At the PET-MAD-S 1.6 (machine-learned potential) level, W$_2$GeSi (#187) shows a bulk modulus B$_0$ of 218 GPa.
At the MACE-MPA-0 (machine-learned potential) level, ZrTaCSi (#160) shows a bulk modulus B$_0$ of 130 GPa.